Computed values

RuCoIr6 (P4/mmm) / PBEsol / formation energy -0.01 eV atom⁻¹
SnSiC2 (R3m) / OFR2 (remark: doubtful: it includes the strain energy of another functional's geometry) / formation energy 0.78 eV atom⁻¹
Cr4Ga (I4/m) / r²SCAN (remark: doubtful: it includes the strain energy of another functional's geometry) / formation energy 0.37 eV atom⁻¹
Ti3MoAl2 (P4/mmm) / r²SCAN / formation energy -0.37 eV atom⁻¹
ZrGa2F8 (C2/m) / PBEsol / formation energy -2.95 eV atom⁻¹
Ca2HfSe4 (I4/mmm) / r²SCAN / formation energy -1.69 eV atom⁻¹
Sc2Rh4ZnIn (R-3m) / PBEsol / formation energy -0.79 eV atom⁻¹
Ba2GeSe2S2 (P21/m) / PBEsol / formation energy -1.43 eV atom⁻¹
MgCdZn4P4 (C2/m) / r²SCAN / formation energy -0.33 eV atom⁻¹
Al4Se3S (P3m1) / PET-OMat-S+D3(BJ) (machine-learned potential) / formation energy -0.71 eV atom⁻¹
HfSi (hafnium monosilicide) (F-43m) / PBEsol / formation energy 0.60 eV atom⁻¹; vs measured: HfSi (Pnma): formation enthalpy = -142 kJ/mol (298 K)
VSn3S2Se6 (P2/m) / r2SCAN+rVV10 / formation energy -0.53 eV atom⁻¹
NaP3O8 (C2/m) / r²SCAN / formation energy -2.25 eV atom⁻¹
VTe5 (Cmcm) / r²SCAN (remark: doubtful: it includes the strain energy of another functional's geometry) / formation energy -0.20 eV atom⁻¹
Y6WO12 (R-3) / r²SCAN / formation energy -3.68 eV atom⁻¹; vs measured: formation enthalpy = -6694 kJ/mol
ReNb2WSe8 (P-6m2) / r2SCAN+rVV10 / formation energy -0.68 eV atom⁻¹